Simulation summary

Formula  Space group  expt.  Theory  Bulk modulus [GPa]
Zn3BeO4  I-42m  -  r2SCAN  166
1T-TaSe2  -  TaSe2 (phase not stated): bulk modulus 44 GPa  r2SCAN+rVV10  44
orthorhombic Ni1 Pt1 V1  Ama2, orthorhombic  -  r2SCAN  237
orthorhombic LiCl·H2O  Pmma, orthorhombic  -  r2SCAN+rVV10  32
orthorhombic Mn1 Ni31 O32  Pmmm, orthorhombic  -  r2SCAN+U  211
tetragonal Hf2 Te1  P4/nmm, tetragonal  -  r2SCAN+rVV10  51
rhombohedral Al1 O6 Sc3  R3, rhombohedral  -  r2SCAN  198
BiAs3O6  P4332  -  r2SCAN  15